Crystal & Symmetry & Functional & Remark & Mixing energy relative to Cu2ZnSnS4 and Cu2ZnSnSe4 in the P-42m structure [meV per atom] \\
\hline
Cu2S2Se2SnZn & #35 & mBEEF & doubtful: it includes the strain energy of another functional's geometry & 7.444 \\